Computed values

Ag solute atom in the Σ9 (221)/[1-10] symmetric tilt GB of face-centred cubic Cu (1 solute atom per 0.77 nm²) was studied in r2SCAN (remark: not checked against measurements), where its solute segregation energy at the fracture surface, lowest-energy site of both surfaces, relative to a substitutional site in bulk Cu (negative means attraction to the surface) equals -0.76 eV.